Calculations on wurtzite GaP [P63mc] with ensemble Monte Carlo (on r2SCAN's valleys corrected by HSE06) yield a drift velocity of electrons at 20 kV/cm of 0.67 10⁷ cm/s.